Simulation summary

Formula	Space group	Case	Method	Remark	Result
WMo3N4	P-6m2	-	DFT-PBEsol	-	lowest optical-branch frequency at the BZ center (negative for an imaginary mode) 112.3 cm⁻¹
CaGaGeH	P3m1	-	DFT-r2SCAN	-	lowest optical-branch frequency at the BZ center (negative for an imaginary mode) 144.2 cm⁻¹
half-Heusler TaFeSb	-	-	r2SCAN+rVV10	-	lowest optical-branch frequency at the BZ center (negative for an imaginary mode) 184.4 cm⁻¹
Al4PAsSb2	No. 8	+2% biaxial strain in the (100) plane, other dimensions held	MACE-MPA-0+D3(BJ) (machine-learned potential)	-	lowest optical-branch frequency at the BZ center (negative for an imaginary mode) 64.47 cm⁻¹
ordered AlP0.5As0.5	No. 160	-	DFT-PBE	-	lowest optical-branch frequency at the BZ center (negative for an imaginary mode) 64.17 cm⁻¹; average ε∞ 8.760; directionally averaged long-wavelength refractive index 2.960; signed birefringence (nε − nω) -0.002
ordered Hf0.5Zr0.5S2	-	sheet, +1.6% uniaxial strain along a shortest lattice vector	DFT-PBEsol	-	lowest optical-branch frequency at the BZ center (negative for an imaginary mode) 57.18 cm⁻¹
Al3As2Sb	No. 156	-	SevenNet-l3i5 (machine-learned potential)	-	lowest optical-branch frequency at the BZ center (negative for an imaginary mode) 56.80 cm⁻¹
auricupride (AuCu3)	-	-	CHGNet 0.3.0 (machine-learned potential)	-	lowest optical-branch frequency at the BZ center (negative for an imaginary mode) 85.63 cm⁻¹
trigonal tellurium	-	-	rev-vdW-DF2	-	lowest optical-branch frequency at the BZ center (negative for an imaginary mode) 80.93 cm⁻¹
NaCuH2O2	No. 5	-	DFT-PBEsol	-	lowest optical-branch frequency at the BZ center (negative for an imaginary mode) 21.08 cm⁻¹
Al2NP	No. 156	+2.4% uniaxial strain along [1-100], other dimensions held	PW91	doubtful: the k-mesh, or the interpolation on it, may be too coarse	lowest optical-branch frequency at the BZ center (negative for an imaginary mode) 147.2 cm⁻¹
Bi2RuFeO6	R3	-	CHGNet 0.3.0 (machine-learned potential)	-	lowest optical-branch frequency at the BZ center (negative for an imaginary mode) 66.78 cm⁻¹
ordered Sn0.25Si0.75	No. 156	-	DFT (LDA)	-	lowest optical-branch frequency at the BZ center (negative for an imaginary mode) 50.07 cm⁻¹
TiMo	No. 65	+3% uniaxial strain along [001], other dimensions held	EAM (force field)	doubtful: it relaxed to a cell whose proportions differ from the given one's by over 8%	lowest optical-branch frequency at the BZ center (negative for an imaginary mode) 98.78 cm⁻¹
thallium antimony telluride (TlSbTe2)	No. 166	-	DFT-PBE	-	lowest optical-branch frequency at the BZ center (negative for an imaginary mode) 38.21 cm⁻¹
Li2ZrMoO4	No. 187	-	SevenNet-l3i5 (machine-learned potential)	-	lowest optical-branch frequency at the BZ center (negative for an imaginary mode) -34.27 cm⁻¹
iron selenide (FeSe)	-	sheet, +1% biaxial strain in its plane	DFT (LDA)	doubtful	lowest optical-branch frequency at the BZ center (negative for an imaginary mode) 150.8 cm⁻¹
Li2TiWO6	No. 83	-	DFT-PBEsol	-	lowest optical-branch frequency at the BZ center (negative for an imaginary mode) -213.7 cm⁻¹
SrSn2As2	No. 166	-	DFT-PBEsol	-	lowest optical-branch frequency at the BZ center (negative for an imaginary mode) 64.37 cm⁻¹
ordered PbSi1.5Ge2.5	No. 119	-	rev-vdW-DF2	-	lowest optical-branch frequency at the BZ center (negative for an imaginary mode) 29.15 cm⁻¹
LuYSc2O6	No. 44	-	DFT-PBEsol	-	lowest optical-branch frequency at the BZ center (negative for an imaginary mode) -106.3 cm⁻¹; average ε∞ 4.769; directionally averaged long-wavelength refractive index 2.184
PdAs2	Pa-3	-	WC	-	lowest optical-branch frequency at the BZ center (negative for an imaginary mode) 88.62 cm⁻¹
lanthanum yttrium oxide (LaYO3)	No. 164	-0.5% biaxial strain in the (10-10) plane	DFT-PBEsol	-	lowest optical-branch frequency at the BZ center (negative for an imaginary mode) 72.82 cm⁻¹
ordered K0.5Na0.5F	No. 166	-	DFT-PBEsol	-	lowest optical-branch frequency at the BZ center (negative for an imaginary mode) 135.2 cm⁻¹